Calculated properties

Task: estimate the DFT-r2SCAN result for potassium magnesium carbonate (space group R-3m, No. 166).
Answer: principal component of the electric field gradient at the potassium site 2.11 ×10²¹ V/m², K-site field-gradient asymmetry parameter 0.00, abs(CQ) for K 3.08 MHz, frequency of the uppermost K NQR line 1.54 MHz, principal component of the electric field gradient at the magnesium site 0.55 ×10²¹ V/m² and Mg-site field-gradient asymmetry parameter 0.01